Calculated properties

When trigonal GeBr2 [P-3m1] is calculated with r2SCAN meta-GGA, the magnetic moment is 0.00 μ_B/atom.

We ran HSE06 hybrid DFT on monoclinic CuSi2P3 [Cc] and found that its magnetic moment is 0.00 μ_B/atom.

We ran optB86b-vdW on orthorhombic Li9Cu4Cl7 [Cmmm] and found that its magnetic moment is 0.00 μ_B/atom.

We ran r2SCAN meta-GGA on La2YbY2 [R-3m] and found that its magnetic moment is 0.19 μ_B/atom.

When P2O3S2 [C2] is calculated with r2SCAN+rVV10, the magnetic moment is 0.00 μ_B/atom.

When trigonal ZnMnO2 [P3m1] is calculated with r2SCAN+U, the magnetic moment is 0.00 μ_B/atom.

When cubic TaRh2Zn [Fm-3m] is calculated with r2SCAN meta-GGA, the magnetic moment is 0.00 μ_B/atom.

We ran r2SCAN meta-GGA on monoclinic BaAsS3 [P2_1/c] and found that its magnetic moment is 0.00 μ_B/atom.

We ran r2SCAN meta-GGA on monoclinic K2(HTeO3)2·H2O [P2_1] and found that its magnetic moment is 0.00 μ_B/atom.

We ran DFT (PBEsol) on orthorhombic NiGe2 [Cmce] and found that its magnetic moment is 0.00 μ_B/atom.

When hexagonal Ba2CaBr3Cl3 [P-62m] is calculated with r2SCAN+rVV10, the magnetic moment is 0.00 μ_B/atom.

When monoclinic KCoTiO4 [C2] is calculated with r2SCAN+rVV10, the magnetic moment is 0.00 μ_B/atom.

We ran rev-vdW-DF2 on rhombohedral Hg3SnF6 [R-3] and found that its magnetic moment is 0.00 μ_B/atom.

We ran r2SCAN+rVV10 on RaGe2Br6 [R32] and found that its magnetic moment is 0.00 μ_B/atom.

We ran r2SCAN meta-GGA on orthorhombic Zn2TiO4 [Imma] and found that its magnetic moment is 0.00 μ_B/atom.

When cubic LaMgCd2 [Fm-3m] is calculated with r2SCAN meta-GGA, the magnetic moment is 0.00 μ_B/atom.